| Crystal | Space group | Case | Functional | Total spin population on the C atoms [electrons] | Total spin population on the O atoms [electrons] | Total spin population on the Si atoms [electrons] |
|---|---|---|---|---|---|---|
| 4H-SiC | P63mc | O on C's site, 4H polytype, charge +1, spin 1/2, on the hexagonal site of C, about Cs symmetry | DD-PBE0 on HSE06 geometries | 0.21 | 0.10 | 0.69 |